With WC, we obtain for AlInO3 (space group #160) (uniaxially strained by +1% along [11-20]) a theoretical minimum vertical band gap of 2.382 eV.
Calculations on Bi2SrS4 (space group #166) with M05 yield a theoretical minimum vertical band gap of 2.843 eV.
Calculations on ZrTlCsF6 (space group #149) with vdW-DF3-opt2 yield a theoretical minimum vertical band gap of 5.127 eV.
With DFT-PBEsol, we obtain for AuK3C4N4 (space group #161) a theoretical minimum vertical band gap of 4.494 eV.
Calculations on ordered Mg0.25Cd0.5Zn0.25Se (space group #156) with r²SCAN+rVV10 yield a theoretical minimum vertical band gap of 1.373 eV.
Calculations on ordered In0.25Al0.75N (space group #156) (uniaxially strained by +3% along [0001]) with r²SCANh yield a theoretical minimum vertical band gap of 2.177 eV.
Calculations on Ba2SrO3 (space group Immm) (-3% uniaxial strain along [010]) with DD-r²SCANH yield a theoretical minimum vertical band gap of 4.311 eV.
With HISS, we obtain for VO2F (space group Imma) (on the lattice of TaO2F) a theoretical minimum vertical band gap of 1.458 eV.
With DFT-HSE06, we obtain for SnAl2ZnN4 (space group #82) (at the lattice parameters of ZnGa2SnN4) a theoretical minimum vertical band gap of 2.770 eV.
With rSCAN, we obtain for CsRbLi2I4 (space group Imm2) (+2% biaxial strain in the (100) plane) a theoretical minimum vertical band gap of 4.258 eV.
Calculations on HgAg2GeS2Se2 (space group #42) with MVS yield a theoretical minimum vertical band gap of 0.904 eV.
With DFT-HSE06, we obtain for HfSc2SrO6 (space group #148) a theoretical minimum vertical band gap of 6.249 eV.